Calculated properties

[r2SCAN meta-GGA] (101)-oriented NiIn₅ surface (#51), spin polarization neglected: work function = 4.31 eV
[r2SCAN meta-GGA] Mn₄N₃ (#139): shear modulus G = 101 GPa, Young's modulus of elasticity = 244 GPa
[r²SCAN+rVV10] cubic vacancy-ordered double perovskite Rb₂SnI₆: enthalpy of formation = -1.00 eV atom⁻¹
[r²SCAN+rVV10] (0001)-oriented Sb₃Te₂S surface (#164): ionization potential (IP) = 4.55 eV
[r2SCAN meta-GGA] Sc2Ni3Si4 (Cmce), (101) surface, no spin: work function = 4.27 eV
[r2SCAN meta-GGA] CaFe₆Ga₆ (#71) (remark: the magnetic order is undecided): magnetic moment per atom = 0.00 Bohr magnetons per atom
[r2SCAN meta-GGA] SrReO₄ (#14): enthalpy of formation = -2.35 eV atom⁻¹
[r2SCAN meta-GGA] Zr2Ir (I4/mcm), (321) surface: surface energy = 1.99 J m⁻²